Computed values

Task: estimate the MACE-MPA-0 (machine-learned potential) result for LiYLa4S8 [I-4].
Answer: Hill-averaged shear modulus G_H 29.53 GPa, Hill Young's modulus E_H 76.87 GPa, elastic stiffness constant C11 122.2 GPa, elastic stiffness constant C12 30.58 GPa, elastic stiffness constant C13 39.44 GPa and elastic stiffness constant C33 118.5 GPa

Q: What does PBEsol give for InGaP2 [P3m1] (at 1 GPa)?
A: The cell length a is 3.967 Å, the lattice constant c is 6.569 Å, the D_calc is 4.572 g/cm^3, the average nearest-neighbor distance ⟨d_NN⟩ is 2.395 Å, the shortest In nearest-neighbour distance is 2.483 Å and the longest In–X distance (X = first-shell neighbor) is 2.533 Å.

Task: estimate the r²SCAN-L result for full-Heusler Ru2VSi (at 10 GPa) (remark: not the ground state).
Answer: mean atomic volume 12.6 Å^3/atom

Q: What does DSH give for RhRb3H6 [Fm-3m]?
A: The theoretical direct gap E_g,dir is 6.331 eV.